Calculated properties

Ta2Ni21B6 in Fm-3m by DFT-PBE → E_f -0.33 eV per atom
HfTi₂VSe₈ in P2/m by DFT-PBE (remark: doubtful: it includes the strain energy of another functional's geometry) → E_f -0.93 eV per atom
TiWAl₆ in Cmmm by PET-MAD-S 1.6 (machine-learned potential) → E_f -0.35 eV per atom
RuNiSi₂ in Pmn2₁ by DFT-PBE → E_f -0.57 eV per atom
SrLa in Pm-3m by DFT (LDA) → E_f 0.25 eV per atom
TaNbSe₅ in I4mm by SevenNet-0 (machine-learned potential) → E_f -0.35 eV per atom
PbSiS₄ in P-4m2 by PBE+D3(BJ) → E_f -0.27 eV per atom
InAl₂NAs₂ in Imm2 by DFT-PBEsol → E_f -0.29 eV per atom
Cd₂AsBr in R3m by DFT (LDA) → E_f -0.32 eV per atom
Li₆AsPO₈ in P23 by SevenNet-l3i5 (machine-learned potential) → E_f -2.05 eV per atom
TaSTe in P-6m2 by PBE+D3(BJ) → E_f -0.72 eV per atom
CaHfAl5Sb5 in Cm by DFT-PBE (remark: doubtful: it includes the strain energy of another functional's geometry) → E_f -0.12 eV per atom
ZrNbSiGe in Pmmm by PW91 (remark: doubtful: it includes the strain energy of another functional's geometry) → E_f -0.37 eV per atom
Cd2SeTe in P-4m2 by SevenNet-0 (machine-learned potential) → E_f -0.55 eV per atom
Bi₃SbSeTe₅ in Cm by PET-OMat-S+D3(BJ) (machine-learned potential) → E_f -0.22 eV per atom
ScBiAl₂O₆ in R32 by MACE-MPA-0 (machine-learned potential) → E_f -2.73 eV per atom
MoNb₇N₈ in Pmmm by PET-OMAD-S (machine-learned potential) → E_f -1.06 eV per atom
Nb₆BiSb in Pm-3 by DFT-PBE (remark: doubtful: it includes the strain energy of another functional's geometry) → E_f -0.11 eV per atom
AlMoN2 in P-3m1 by DFT-PBE → E_f -0.68 eV per atom
Ga₃As₂Sb in I-4m2 by PBEsol+D3 → E_f -0.22 eV per atom
TiPtS₂Se₂ in P2/m by PBE+D3(BJ) → E_f -0.76 eV per atom
SrCaHf₂O₆ in P4/mmm by DFT-PBEsol → E_f -3.41 eV per atom
B₂NP in P-6m2 by MACE-MPA-0 (machine-learned potential) (remark: doubtful: it includes the strain energy of another functional's geometry) → E_f 0.08 eV per atom
GaAlN2 in R3m, R3m order with 38% unlike pairs by r2SCAN+rVV10 (remark: doubtful: it includes the strain energy of another functional's geometry) → E_f -1.18 eV per atom